Within SevenNet-l3i5+D3(BJ) (machine-learned potential), YInH6O6 [P-6, no. 174] (remark: doubtful: the cell and its end members may not have kept one structure) is found to have a mixing energy relative to YH3O3 and InH3O3 in the P63/m structure of 22.95 meV/atom.